At the r2SCAN ΔSCF on r2SCAN+rVV10 geometries level, a W atom (in F5W; bonded to 5 F, and to 2 O of the surface) of the adsorbed product of the step O-H* + WF6 → O-WF5* + HF on hydroxylated hexagonal La2O3(0001), with 10.0 OH per nm² (coverage 0.83 per nm²) (remark: not checked against measurements; one of several forms of this termination; the surface is metastable, as it has a lower form; the product may have lower forms; less sure for a transition metal in a compound) shows a W 4f7/2 initial-state shift vs. W bound to 6 F in WF6(g) of -4.25 eV.